| compound | case | functional | remark | bulk energy of the parent phase with respect to monoclinic P21/c bulk [meV per cation] |
|---|---|---|---|---|
| a free-standing (101) film of 5 cation layers cut from tetragonal (P42/nmc) HfO2 | indexed on a 3.6 × 3.6 × 5.2 Å cell, with 3 H2O taken up on each face per 45 Å² cell | LDA on r²SCAN+rVV10 geometries | not checked against measurements | 114.6 |
| free-standing (001) slab of polar orthorhombic (Pca21) ZrO2 with 6 cation layers | polar c axis, 2 HCl adsorbed on each surface per 27 Å² cell, surfaces labeled by the as-cut polarization | r²SCAN on r²SCAN+rVV10 geometries | not checked against measurements | 50.0 |
| free-standing (101) slab of tetragonal (P42/nmc) Hf0.5Zr0.5O2 with 2 cation layers | indexed on a 3.6 × 3.6 × 5.2 Å cell, Hf and Zr in alternate planes, in-plane lattice relaxed, with areas as cut, bare | r²SCAN+rVV10 | not checked against measurements | 94.9 |